NO4P [P21/c, no. 14]; HSE06; calculated band gap 3.90 eV
CoFLi2O2 [Cm, no. 8]; r2SCAN+U; net moment 0.00 μB/atom
Mg6IrAl2 [P-62m]; r2SCAN; volume 19.1 Å³/atom
BrF4K [I4/mcm, no. 140]; r2SCAN; net moment 0.00 μB/atom